1. diamond cubic Si (Fd-3m), interstitial C, charge -1, spin 1/2, about Cs symmetry, nucleus: C with 3 Si at 1.76 to 1.81 Å, part of the defect, 1.76 Å from the atom with the most spin: DD-PBE0 on HSE06 geometries net spin on the atom (in its Voronoi cell) 0.012 electrons
2. monoclinic HfO2 (P21/c), interstitial Fe, charge +1, spin 3/2, about Ci symmetry, nucleus: Fe with 4 O at 2.01 to 2.04 Å and 2 Hf at 2.48 Å, part of the defect and with the most spin: DD-PBE0 on HSE06 geometries net spin on the atom (in its Voronoi cell) 2.919 electrons
3. 4H-carborundum, complex of B substituting for C and O substituting for C, 4H polytype, charge 0, spin 1/2, on the hexagonal site of C and the quasi-cubic site of C, about Cs symmetry, nucleus: C with 4 Si at 1.87 to 1.88 Å, 1.87 Å from the atom with the most spin: r²SCAN on HSE06 geometries net spin on the atom (in its Voronoi cell) 0.038 electrons
4. α-quartz SiO2 (P3221), F on O's site next to Ge on Si's site, charge 0, spin 1/2, about C1 symmetry, nucleus: Si with 4 O at 1.60 to 1.61 Å, 3.17 Å from the atom with the most spin: r²SCAN on HSE06 geometries net spin on the atom (in its Voronoi cell) 0.005 electrons
5. β-Si3N4 (P63/m), Ge on N's site, charge +2, spin 1/2, on the N site with 3 Si at a mean 1.73 Å, about C1 symmetry, nucleus: Si with 3 N at 1.69 to 1.72 Å and 1 Ge at 2.23 Å, 2.23 Å from the atom with the most spin: DD-PBE0 on HSE06 geometries (remark: this charge is never the stable one) net spin on the atom (in its Voronoi cell) 0.031 electrons